Computed values

Compound & Space group & Method & Remark & Result \\
\hline
HfSTe & C2/m & vdW-DF2 & - & average volume per atom 31 Å3/atom \\
PbNa2K2O4 & C2/m & TASK & - & calculated VBM–CBM gap 2.6 eV \\
Zr2La3N4 & P-3m1 & r²SCAN & - & average volume per atom 17 Å3/atom \\
Zn3BeS4 & P-43m & r²SCAN & without LO-TO splitting & maximum zone-center phonon frequency (no LO-TO splitting) 490 cm⁻¹ \\